Calculated properties

At the LAK on r²SCAN geometries level, a Ga atom (bonded to 4 O; to 5 O without the defect; 2.38 Å from the defect) at interstitial H (charge +1; as a hydroxyl; nearest metals Zn at 2.2 Å, Ga at 2.4 Å, Zn at 2.6 Å, Zn at 2.7 Å and In at 2.7 Å) in amorphous InGaZnO4 (cooled at 270 K/ps) (remark: such values missed their lab check; a learned potential made the glass; the sign means little, as η is near 1) shows a nuclear quadrupole coupling constant C_Q of ⁷¹Ga of 16.5 MHz.